First-principles data

- orthorhombic Co5Ta (Cmmm): r2SCAN meta-GGA lattice constant a 3.559 Å, lattice constant b 10.99 Å, lattice constant c 3.573 Å, density 11.30 g/cm³, mean distance to the nearest neighbour 2.457 Å, mean distance from Ta to its 12 nearest neighbours 2.590 Å